SrMgSn3 (I-4m2)
functional: SevenNet-0 (machine-learned potential)
bulk modulus B: 29 GPa

ordered Ba0.5Ca0.5As (#187)
functional: PBEsol
wavenumber of the lowest-lying optical phonon at the Brillouin zone centre (negative if imaginary): 93.84 cm-1